α-quartz SiO2(0001) with 9.7 geminal silanols per nm², etch step (*O)2Si(OH)2 + HF(g) + H2O(g) → (*O)2SiF(OH) + H2O(g) + H2O(g) (HF replacing OH, with H2O as the proton's relay), 1.44 nm² cell; ωB97M-V//r2SCAN+rVV10 with a CCSD(T) cluster correction (remark: not checked against measurements); E$_{ads}$ of both molecules together before reaction (negative if bound) -0.89 eV; reaction energy from the separated reactants to the separated products -0.10 eV; reaction energy with products still adsorbed, relative to the separated reactants -1.14 eV; energy change on desorption of both gaseous products 1.04 eV
H-terminated Si(100)-(2×1) (one H per dimer atom), etch step (*Si)2(*SiH)SiF + HF(g) + H2O(g) → (*Si)2SiF2 + *SiH2 + H2O(g) (HF breaking the Si-Si dimer bond, with H2O as the proton's relay; doped with As; As in place of a subsurface Si, two bonds from the site), in-plane cell area of 1.18 nm²; HSE06-D3(BJ)//r2SCAN+rVV10 (remark: not checked against measurements; a state is metallic, and so sensitive to the k-mesh; its electronic state is in doubt); energy of co-adsorption of both molecules prior to reaction (exothermic negative) -0.74 eV